Computed values

MnPdPtO6 (P-31m); rMGGAC (remark: not the ground state); net spin moment 0.33 Bohr magnetons per atom